At the r²SCAN level, the strontium nickel copper antimonide SrNi3Cu2Sb3 (Cmcm, No. 63) shows a density ρ of 7.55 g/cm3, a cohesive energy of the solid of 3.75 eV/atom and a DOS at EF of 0.52 per eV per atom.